| Crystal | Functional | Remark | Maximum zone-center phonon frequency (no LO-TO splitting) [1/cm] |
|---|---|---|---|
| ruthenium | EAM (force field) | without LO-TO splitting | 318 |